Computed values

According to PET-OMAD-S (machine-learned potential), LaAuZn3 in I4mm has a lowest optical phonon at the zone centre (negative if imaginary) of 66.49 cm⁻¹.

At the r2SCAN+SOC level, CuAuV3 in No. 107 shows a formation energy of -0.07 eV per atom.

At the PBEsol level, PbAg3Ba in No. 107 shows a volume of 26.0 Å³ per atom.

According to optB86b-vdW, Ga7InSe6S2 in No. 156 (remark: doubtful: it includes the strain energy of another functional's geometry) has a formation energy of -0.58 eV per atom.